First-principles data

With DFT (r2SCAN), we obtain for tetragonal La<sub>2</sub>Au<sub>2</sub>In [P4/mbm] a real part of the dielectric constant at a wavelength of 633 nm of -5.4 and an Im(ε) at 633 nm of 17.
With r2SCAN+U, we obtain for triclinic In<sub>3</sub>WO<sub>7</sub> [P1] a V/N of 12 Å³ per atom.
Calculations on monoclinic K<sub>2</sub>Pt(H<sub>2</sub>O<sub>2</sub>)(CN)<sub>4</sub> [C2/c] with DFT (r2SCAN) yield a hull distance of 330 meV per atom, a cohesive energy (E<sub>coh</sub>) of 4.83 eV/atom, a crystal density of 2.89 g/cc and a formation energy with SOC of -0.341 eV/atom.
With r2SCAN+rVV10, we obtain for rhombohedral Tl<sub>6</sub>PaCl<sub>12</sub> [R-3] a DOS at E<sub>F</sub> of 0.58 per eV per atom.